Simulation summary

According to LAK, As4 C1 Mo1 W4 (space group P3m1) (ε_biax = -0.75% in the (112̄0) plane) has a calculated bandgap of 0.00 eV.

At the rVV10 level, Bi4 Ge1 S8 Sn1 (space group C2/m) shows a calculated bandgap of 0.55 eV.